First-principles data

[rev-vdW-DF2] CCHCO(ads) → CCHC(ads) + O(ads) on the Ir(211) surface: carbon-oxygen distance in the activated complex (bond being broken) = 1.92 Å, magnitude of the TS imaginary frequency with the slab atoms held fixed = 401 cm^-1, net QTAIM charge on the adsorbate in the transition state = -1.21 e, ZPE correction to E_a,fwd = -0.05 eV